First-principles data

Compound & System & Theory & Remark & Result \\
\hline
a-InZnO (In:Zn = 1:3) & O atom (bonded to 3 Zn; 2.91 Å from the defect) at an O vacancy holding one H (charge -1; as H on metal; the missing O was bonded to 4 Zn; nearest metals Zn at 1.3 Å, Zn at 1.7 Å, Zn at 1.7 Å, Zn at 2.8 Å and In at 3.3 Å) & LAK on r²SCAN geometries & such values missed their lab check; a learned potential made the glass; it may ionize in a larger cell; metals trap two of the electrons, and in HSE06 such forms are almost never as stable as charge +1; includes a lasting rearrangement of the glass & nuclear quadrupole coupling constant C_Q of ¹⁷O -2.59 MHz \\
amorphous InGaZnO4 & O atom (bonded to 2 In and 2 Ga; 3.03 Å from the defect) at an O vacancy holding two H (charge 0; as two H on metals; the missing O was bonded to 2 In, 1 Ga and 1 Zn; nearest metals Ga at 2.1 Å, In at 2.2 Å, Zn at 2.3 Å, In at 2.5 Å and Zn at 3.2 Å) & LAK on r²SCAN geometries & such values missed their lab check; a learned potential made the glass & nuclear quadrupole coupling constant C_Q of ¹⁷O -2.20 MHz \\
amorphous In-Ga-Zn oxide (In:Ga:Zn = 1:3:2) & O atom (bonded to 2 In and 2 Ga at 1.91 to 2.55 Å), defect-free, quenched sample 3 & LAK on r²SCAN geometries & such values missed their lab check; a learned potential made the glass & nuclear quadrupole coupling constant C_Q of ¹⁷O 3.68 MHz \\
In-Ga-Zn oxide (amorphous, 3:1:1 metal atomic ratio) & O atom (bonded to 2 In and 1 Ga; 3.84 Å from the defect) at interstitial H (charge +1; as a hydroxyl; nearest metals In at 2.5 Å, Zn at 2.6 Å, In at 2.8 Å, In at 2.8 Å and Zn at 2.8 Å) & HSE06 on r²SCAN geometries & such values missed their lab check; a learned potential made the glass; includes a lasting rearrangement of the glass & nuclear quadrupole coupling constant C_Q of ¹⁷O -3.51 MHz \\
In-Ga-Zn oxide (amorphous, 5:1:6 metal atomic ratio) & O atom (bonded to 3 In and 1 Zn at 1.98 to 2.28 Å), defect-free, quenched sample 3 & HSE06 on r²SCAN geometries & such values missed their lab check; a learned potential made the glass & nuclear quadrupole coupling constant C_Q of ¹⁷O 3.15 MHz \\
amorphous In-Ga-Zn oxide (In:Ga:Zn = 3:1:2) & O atom (bonded to 2 In and 2 Zn at 1.89 to 2.34 Å), defect-free, quenched sample 7 & r²SCAN & such values missed their lab check; a learned potential made the glass & nuclear quadrupole coupling constant C_Q of ¹⁷O 2.68 MHz; electric field gradient asymmetry parameter 0.54 \\
a-InGaO (In:Ga = 3:1) & O atom (of a hydroxyl; neighbours In at 2.20 Å (which has 6 O), In at 2.27 Å (6 O), In at 2.37 Å (5 O); H at 0.977 Å; 0.98 Å from the defect) at interstitial H (charge +1; as a hydroxyl; nearest metals In at 2.5 Å, In at 2.7 Å, In at 2.7 Å, In at 2.9 Å and In at 3.2 Å) & r²SCAN & such values missed their lab check; a learned potential made the glass & nuclear quadrupole coupling constant C_Q of ¹⁷O -5.78 MHz; electric field gradient asymmetry parameter 0.54 \\
In-Ga-Zn oxide (amorphous, 2:1:1 metal atomic ratio) & O atom (bonded to 2 In and 1 Ga; 2.67 Å from the defect) at interstitial H (charge +1; as a hydroxyl; nearest metals In at 2.5 Å, Ga at 2.7 Å, In at 2.7 Å, In at 2.8 Å and In at 3.1 Å) & LAK on r²SCAN geometries & such values missed their lab check; a learned potential made the glass & nuclear quadrupole coupling constant C_Q of ¹⁷O 4.54 MHz \\
amorphous Ga-Zn oxide (Ga:Zn = 1:2) & O atom (neighbours Ga at 1.81 Å (which has 4 O), Zn at 1.93 Å (4 O), Zn at 1.95 Å (4 O); 3.37 Å from the defect) at an O vacancy holding one H (charge -1; as H on metal; the missing O was bonded to 2 Ga and 1 Zn; nearest metals Zn at 1.6 Å, Ga at 1.8 Å, Zn at 3.0 Å, Ga at 3.2 Å and Zn at 3.3 Å) & r²SCAN & such values missed their lab check; a learned potential made the glass; metals trap two of the electrons, and in HSE06 such forms are almost never as stable as charge +1 & nuclear quadrupole coupling constant C_Q of ¹⁷O 5.71 MHz; electric field gradient asymmetry parameter 0.23 \\
a-InGaO (In:Ga = 2:1) & O atom (bonded to 2 In and 2 Ga; 2.58 Å from the defect) at an O vacancy holding two H (charge +2; as one H on metal and a hydroxyl; the missing O was bonded to 3 In and 1 Ga; nearest metals In at 2.1 Å, Ga at 2.1 Å, In at 2.4 Å, In at 2.6 Å and In at 3.3 Å) & HSE06 on r²SCAN geometries & such values missed their lab check; a learned potential made the glass & nuclear quadrupole coupling constant C_Q of ¹⁷O -3.27 MHz \\
In-Ga-Zn oxide (amorphous, 3:2:1 metal atomic ratio) & O atom (bonded to 2 In, 1 Ga and 1 Zn; 3.29 Å from the defect) at an O vacancy (charge 0; the missing O was bonded to 2 In and 2 Ga; nearest metals In at 1.9 Å, Ga at 2.2 Å, In at 2.3 Å, Ga at 2.4 Å and In at 2.9 Å) & r²SCAN & such values missed their lab check; a learned potential made the glass & nuclear quadrupole coupling constant C_Q of ¹⁷O -3.48 MHz; electric field gradient asymmetry parameter 0.56 \\
In-Ga-Zn oxide (amorphous, 10:1:1 metal atomic ratio) & O atom (bonded to 2 In and 1 Ga; 3.88 Å from the defect) at an O vacancy holding two H (charge 0; as two H on metals; the missing O was bonded to 3 In; nearest metals In at 1.7 Å, In at 2.3 Å, In at 2.3 Å, In at 3.1 Å and In at 3.6 Å) & LAK on r²SCAN geometries & such values missed their lab check; a learned potential made the glass & nuclear quadrupole coupling constant C_Q of ¹⁷O 5.36 MHz \\
a-InZnO (In:Zn = 1:5) & O atom (bonded to 1 In and 3 Zn at 1.93 to 2.14 Å), defect-free, quenched sample 2 & LAK on r²SCAN geometries & such values missed their lab check; a learned potential made the glass & nuclear quadrupole coupling constant C_Q of ¹⁷O 1.51 MHz \\
In-Ga-Zn oxide (amorphous, 4:1:1 metal atomic ratio) & O atom (bonded to 3 In and 1 Zn at 2.05 to 2.25 Å), defect-free, quenched sample 1 & r²SCAN & such values missed their lab check; a learned potential made the glass & nuclear quadrupole coupling constant C_Q of ¹⁷O 0.98 MHz; electric field gradient asymmetry parameter 0.50 \\